Computed values

Within PBEsol, S substituting for Ti at the coincidence interface of C54 TiSi2(001) with bcc Ta(110) (one solute atom per 1.18 nm², matched at 6:15 surface cells, rotated by 10.7°, Ta strained by 1.6% and 0.2%, with a the shortest axis and c the longest) (remark: the same calculation in r2SCAN missed its lab check; an idealized interface, with no sites tried inside the Ta; the conductor would break within itself first) is found to have an effect of solute on work of separation, per solute atom, Rice-Wang (positive = cohesion-enhancing, negative = embrittling), Ta-side fracture surface carrying the solute of -3.08 eV.

Within transition-state theory on optB88-vdW//r²SCAN+rVV10, MoOCl4 adsorbed on a full inhibitor layer of butylphosphonic acid (bound by BuPO3H2 + OH* → PC4H10O3* + H2O; 3.4 per nm²), less one molecule per cell, on amorphous SiO₂ surface with an OH density of 4.1 nm⁻² (1.45 nm² supercell) (remark: not checked against measurements; one patch of a glass that a learned potential made; the slab has a lower form; with estimated vibrations) is found to have an activation energy for molecular desorption from the Arrhenius equation at 400 °C of 1.61 eV, a log10[k_des,mol (s⁻¹)] at 250 °C of 2.6, a log10[k_des,mol (s⁻¹)] at 400 °C of 6.0 and a log10[k_des,mol (s⁻¹)] at 550 °C of 8.2.

Within optB88-vdW//rev-vdW-DF2, SiH3OCH(CH2N(CH3)2)(CH3) adsorbed on Si-terminated NiSi2(111) (remark: the same calculation in rev-vdW-DF2 missed its lab check; some starts fell apart, so it may be short-lived) is found to have an adsorption energy ΔE_ads (exothermic negative) of -1.02 eV and an E_f vs. CH₄(g), NH₃(g), H₂O(g), SiH₄(g) and H₂(g) of 2.71 eV.

Within r²SCAN-D4//ωB97X-D3(BJ), the gas-phase dissociation Si(NHMe) → Si + NHMe (remark: not checked against measurements) is found to have a BDE at 0 K of 4.05 eV.

the reaction 7/3 Al(CH3CH(CH2)CH3)3(g) + 1/3 [CuI]3(g) → CuAl2(s) + 1/3 AlI3(g) + 7 CH3C(CH2)CH3(g) + 7/2 H2(g) was studied in RPBE//rev-vdW-DF2 (remark: this method missed its lab check, putting depositions too far uphill), where its ZPE-uncorrected reaction energy (electronic energies only) equals 2.21 eV, its thermodynamic driving force as ΔG of reaction at 200 °C, each gas at 1 bar equals -4.46 eV, its thermodynamic driving force as ΔG of reaction at 300 °C, each gas at 1 bar equals -5.64 eV and its thermodynamic driving force as ΔG of reaction at 400 °C, each gas at 1 bar equals -6.83 eV.

Within HSE06, the hydrogen–hydrogen complex (Hᵢ–Hᵢ) in ordered Hf₀.₅Zr₀.₅O₂ (Pc, No. 7) (polar orthorhombic phase, Hf and Zr in alternate (001) planes, charge -1, spin 1/2, about C1 symmetry, nucleus: O with 2 Zr at 2.05 to 2.18 Å, 1 Hf at 2.10 Å and 1 H at 2.25 Å, 2.18 Å from the atom with the most spin) (remark: this charge is never the stable one) is found to have a smallest-magnitude principal value of the ¹⁷O hyperfine tensor of -1.55 MHz, a principal component of A(¹⁷O) with the second-largest magnitude of -1.89 MHz, a largest-magnitude principal value of the ¹⁷O hyperfine tensor of -16.2 MHz and a core correction A1c to the ¹⁷O Fermi-contact hyperfine coupling of 3.12 MHz.

Within r²SCAN+rVV10, SiH3(NMe2) adsorbed on β-Si3N4(0001) with 6.0 OH and 6.0 NH per nm² (associative (non-dissociative) adsorption at 0.67 nm⁻²) (remark: not checked against measurements; the surface is metastable, as it has a lower form) is found to have an adsorbate binding energy Eb (more negative = stronger binding) of -0.68 eV.

the aqueous [Si(C₂O₄)(OH)₄]²⁻ ion (octahedral, singlet, ligand bound by 2 carboxyl O; ligand, in any protonation state: oxalate) was studied in B3LYP-D4/C-PCM with no outer waters, where its max. harmonic vib. freq. equals 3834 cm⁻¹.

the gas-phase reaction PH2(iBu) → PH + isobutane was studied in PBE0-D3(BJ), where its magnitude of the imaginary vibrational frequency at the first-order saddle point equals 434 cm⁻¹, its length of the P-H bond being cleaved at the first-order saddle point equals 1.688 angstrom, its length of the P-C bond being cleaved at the first-order saddle point equals 2.524 angstrom and its internuclear distance of the partially formed C-H bond in the activated complex equals 1.186 angstrom.

Within HSE06-D3(BJ)//r²SCAN+rVV10, the reaction Si3H8(g) → SiH(SiH3)2* + H* (dissociative adsorption) at the two atoms of one dimer (bare Ge and bare Ge) on otherwise H-passivated Si(001)-2×1 surface (2.36 nm² surface cell) (remark: not checked against measurements) is found to have an energy of adsorption before reaction, with negative values for bound states of -0.74 eV and a reaction energy with the separated reactants as the zero of energy, to the product of -2.34 eV.

the TiCl(a) → Ti(a) + Cl(a) dissociation step on the Al-terminated Al₃Ti(110) facet was studied in harmonic transition-state theory on r²SCAN+rVV10//rev-vdW-DF2 (remark: the same calculation in rev-vdW-DF2 missed its lab check on barriers), where its decadic logarithm of the forward rate coefficient in s⁻¹ at 200 °C equals 0.5, its decadic logarithm of the forward rate coefficient in s⁻¹ at 300 °C equals 2.6, its decadic logarithm of the forward rate coefficient in s⁻¹ at 400 °C equals 4.0 and its log10 of the reverse rate constant in s⁻¹ at 300 °C, per site at unit coverages equals 11.7.

Within HSE06, the fluorine–magnesium complex (F_O–Mg_Al) in α-aluminum oxide (R3̄c, No. 167) (lowest formation energy configuration for each q) (remark: not checked against measurements) is found to have a defect relaxation volume in charge state +1 at EF = E_VBM of 6.0 Å^3 and a relaxation volume of the defect with charge +1, electron chemical potential at the CBM of 14.2 Å^3.

Within r2SCAN, an O atom (bonded to 3 In; 2.64 Å from the defect) at interstitial H (charge -1; as H on metal; nearest metals In at 1.8 Å, In at 2.1 Å, Zn at 2.3 Å, In at 3.2 Å and In at 3.3 Å) in non-crystalline In–Ga–Zn oxide with [In]:[Ga]:[Zn] = 5:1:3 (remark: not checked against measurements; a learned potential made the glass; usually not the lowest form at this charge; includes a lasting rearrangement of the glass; without the cell's charged background, about 0.2 eV higher per unit of positive charge; with the core hole its sign may differ) is found to have an initial-state ΔBE(O 1s) vs. the O mean in the defect-free film of -0.41 eV and an initial-state contribution to the O 1s binding energy shift, referenced to the same atom with no defect present of -0.02 eV.

Within HSE06, Ir on Si's site in diamond cubic Si (Fd-3m) (charge 0, spin 1/2, about C3v symmetry, nucleus: Ir with 4 Si at 2.31 to 2.34 Å, part of the defect and with the most spin) (remark: transition-metal guests' couplings missed their lab check; the orbital term is left out, and may be large; the isotropic part lacks core polarization; in a test radical the isotropic part was over 25% off the all-electron value) is found to have an axial ¹⁹³Ir hyperfine coupling b (A∥ = a + 2b) of 26.8 MHz.

Within PBE0-D3(BJ)//ωB97X-D3(BJ), gaseous Ir(C2H4)(CO)⁺ (singlet, cation of: carbonyl(ethylene)iridium) is found to have a triplet energy relative to the singlet (without ZPE) of 0.50 eV.

Within r²SCAN+rVV10, Si₂Cl₆ on free-standing graphene (associative (non-dissociative) adsorption at 0.77 nm⁻²) is found to have a substrate deformation energy E_def,sub of 0.00 eV, a ΔE_def of the adsorbate of 0.07 eV, an interaction term of the adsorption energy, with adsorbate and surface in their deformed geometries of -0.54 eV and a nonlocal dispersion component of E_ads of -0.39 eV.